Computed values

MACE-MPA-0 (machine-learned potential) predicts that MnZn4Cd2 (space group I4/mmm) (remark: not the ground state) has a lowest ω_opt(Γ) (< 0 if imaginary) of 25.38 cm-1.

r²SCAN+D3(BJ) gives C32H22Br2O2 (space group P-1, triclinic) a lowest ω_opt(Γ) (< 0 if imaginary) of 23.79 cm-1.

PET-OMat-S (machine-learned potential) predicts that CuAg7 (space group R-3m, rhombohedral) has a lowest ω_opt(Γ) (< 0 if imaginary) of 23.29 cm-1.

PBEsol gives Al4CoCu2 (space group P4/mmm, tetragonal) a lowest ω_opt(Γ) (< 0 if imaginary) of 131.9 cm-1.